compound	symmetry	case	functional	cell parameter a [angstrom]	crystallographic density D_x [g/cm³]	average distance from each atom to its closest neighbor [angstrom]	minimum first-shell coordination distance d_min of Ga [angstrom]	maximum distance from Ga to its first-shell neighbors [angstrom]	relative volume change [%]	experimental value
zinc-blende GaSb	F-43m	at 4 GPa	DFT (PBEsol)	5.977	5.957	2.588	2.588	2.588	-6.281	GaSb (F-43m) at ambient pressure: density = 5.619 g/cm³ (single crystal, 293 K); GaSb (zincblende, F-43m) at ambient pressure: a = 6.096 Å (298 K)